Calculated properties

- tetragonal Ga6 Sr1 in No. 123: r2SCAN+SOC density of states within about 0.4 eV of the Fermi level 0.278 states/eV per atom
- rhombohedral ordered W$_{0.5}$Mo$_{0.5}$S$_2$ in No. 160, point defect Al$_\text{Mo}$ (site 2 of 2), doped with 16.7% aluminum: rVV10 (remark: doubtful) net spin moment of the cell 0.272 μB, largest spin moment on one atom 0.077 μB